Simulation summary

MACE-MPA-0 (machine-learned potential) gives Fe2Sc4SiGe3 (Cm, #8) a V/N of 17 A^3/atom.
HSE06 predicts that a neutral Ca vacancy in CaMgF4 (C2/c) (24-atom cell) has a calculated widest gap in the density of states around E_F of 6.228 eV, a calculated ε(lowest unoccupied) − ε(highest occupied) of 0.129 eV, a net spin magnetisation per cell of 2 μB and a maximum site-projected spin moment of 0.495 μB.